the reaction CH3C(O)C(CH)CH2* → CH2C(CH)C(CH2)O* + H* on Ru(10-11) was studied in r²SCAN+rVV10//rev-vdW-DF2 (remark: the same calculation in rev-vdW-DF2 missed its lab check), where its activation energy (Ea) relative to the adsorbed reactant state equals 0.54 eV.
C2H5* → C2H4* + H* on Rh(211) was studied in r²SCAN+rVV10//rev-vdW-DF2 (remark: the same calculation in rev-vdW-DF2 missed its lab check; the slab's lower magnetic state isn't used), where its activation energy (Ea) relative to the adsorbed reactant state equals 0.13 eV.
Within rev-vdW-DF2, scission of surface-bound CCHCHCCCO into surface-bound CCHCHCC and CO on Mo(111) (remark: this method missed its lab check; the barrier may be too low, as DFT didn't follow the whole path) is found to have an activation energy (Ea) relative to the adsorbed reactant state of 0.67 eV.
Within rev-vdW-DF2, the elementary step cyclo[CH(SiH)CHCHCHCH]_ads → cyclo[CH(Si)CHCHCHCH]_ads + H_ads at the Si-terminated NbSi2(10-12) surface (remark: this method missed its lab check) is found to have an activation energy (Ea) relative to the adsorbed reactant state of 0.02 eV.
Within rev-vdW-DF2, scission of surface-bound CCH2CH2CCCHCHC into surface-bound CCH2CH2C and CCHCHC on Ir(111) (remark: this method missed its lab check) is found to have an activation energy (Ea) relative to the adsorbed reactant state of 1.54 eV.